Computed values

Crystal	Space group	Case	Functional	Remark	Result
GaBAsSb	No. 160	neutral As vacancy defect (VAs), 28 atoms per supercell	DFT-LDA	doubtful	net spin moment of the cell 0.425 μB; largest spin moment on one atom 0.050 μB
A-type Sc2O3	-	N substitutional on O (NO) (4-fold site), 1/18 substitution	GGA-PBEsol	-	net spin moment of the cell 1 μB; largest spin moment on one atom 0.430 μB
ordered Al0.75In0.25N	No. 215	neutral N vacancy defect (VN), 32 atoms per supercell	GGA-PBE	doubtful: the moment doesn't fit the electron count, so bands are partly filled on this k-mesh	net spin moment of the cell 0.601 μB; largest spin moment on one atom 0.030 μB
SnSSe	-	Cl substitutional on S (ClS) in a sheet, Cl doping level: 14.3%	GGA-PBEsol	doubtful	net spin moment of the cell 0.398 μB; largest spin moment on one atom 0.018 μB
YGa2N3	P3m1	neutral Y vacancy, 24-atom cell	GGA-PBEsol	-	net spin moment of the cell 1 μB; largest spin moment on one atom 0.426 μB
HfGeTi2O8	P3	N substituting for O (next to 1 Hf and 1 Ti), 12.5% N	r2SCAN meta-GGA	-	net spin moment of the cell 1 μB
In2GaAl3N6	No. 8	neutral N vacancy defect (VN) (site 3 of 6), 36 atoms per supercell	GGA-PBE	doubtful	net spin moment of the cell 0.337 μB; largest spin moment on one atom 0.078 μB
marcasite FeS2	No. 58	neutral S antisite on the Fe site (SFe), 24 atoms per supercell	GGA-PBE	doubtful: the moment doesn't fit the electron count, so bands are partly filled on this k-mesh	net spin moment of the cell 1.402 μB; largest spin moment on one atom 0.272 μB
MgCoO2	No. 7	neutral Mg vacancy defect (VMg), 32 atoms per supercell	GGA-PBEsol	doubtful	net spin moment of the cell 0.115 μB; largest spin moment on one atom 2.212 μB
TiSnS3Se	No. 156	Sb substitutional on Sn (SbSn), 1/4 substitution	DFT-LDA	doubtful	net spin moment of the cell 0.000 μB; largest spin moment on one atom 0.000 μB
Mg6S2Se3Te	P3m1	Br substituting for Se (site 1 of 3), 1 in 12	r2SCAN meta-GGA	doubtful	net spin moment of the cell 0.081 μB; largest spin moment on one atom 0.002 μB
rock-salt LiF	-	neutral Li vacancy defect (VLi), 54 atoms per supercell	GGA-PBEsol	-	net spin moment of the cell 1 μB; largest spin moment on one atom 0.086 μB